RbAg2TaTe4 (I-42m)
functional: r²SCAN+rVV10
volume: 34.3 A^3/atom

(110) Mg4Pd3Sb4 surface (P-43m)
functional: DFT (r2SCAN)
remark: on the Mg2PdSb2 side of (110), nearest to Pd
ΔE‡_diss from H2(g) (r²SCAN): 0.28 eV
H2 dissociation barrier relative to the adsorbed molecule at the r2SCAN level: 0.36 eV
energy of the H2 dissociation transition state with the r2SCAN functional: 0.28 eV
adsorption energy ΔE_ads of H2 dissociated into neighboring fragments, calculated with r2SCAN: 0.10 eV